{"formula": "Si2N2O", "sg": "Cmc21", "case": "+2% uniaxial strain along [001]", "xc": "GGA-PBEsol", "lowest zone-center optical phonon frequency (negative if imaginary) [1/cm]": 160.4, "mean high-frequency relative permittivity": 3.388, "directionally averaged long-wavelength refractive index": 1.841, "lab value": "unstrained Si2N2O (sinoite, Cmc21): refractive index 1.855 (at 589 nm, middle principal value)"}
{"formula": "InS", "case": "sheet, -0.75% uniaxial strain in its plane, at right angles to a shortest lattice vector", "xc": "HSE06@PBE", "ionization potential [eV]": 6.93}
{"formula": "tetragonal BaSrTiO4", "sg": "I4mm", "xc": "r²SCAN", "calculated band gap [eV]": 2.33}
{"formula": "orthorhombic tin monoxide", "sg": "Pmn21", "case": "under uniaxial strain of -2% in the [001] direction", "xc": "rSCAN", "calculated band gap [eV]": 1.58, "lab value": "unstrained SnO (P4/nmm): band gap 0.7 eV (indirect, optical absorption)"}